First-principles data

formula, symmetry, method, remark, formation enthalpy [eV per atom]
trigonal TaW2S4Se2, P3m1, r2SCAN-L, doubtful: it includes the strain energy of another functional's geometry, -0.8
orthorhombic La4PtSe3, Cmmm, PET-OMAD-S (machine-learned potential), -, -1.7
monoclinic V2Zr2Se7Te, Pm, rev-vdW-DF2, -, -0.9
orthorhombic ZrSiC2, Pmm2, MS2, -, 0.5
tetragonal BaPt3B, P4mm, PET-OMat-S (machine-learned potential), -, -0.4
monoclinic Sc3Ru2Zn4, C2/m, HSE, -, -0.4
orthorhombic AgPbI3, Cmcm, LAK, -, -0.7
tetragonal TiZnMg2, P4/mmm, HSE, -, 0.1